crystal  method  remark  reaction energy E_rxn, non-interacting separate adsorbates [eV]
reaction MoCpN(CO)2* → MoN(CO)2* + (Cp)* on Mo(110)  RPBE//rev-vdW-DF2  this method puts whole depositions too far uphill  0.95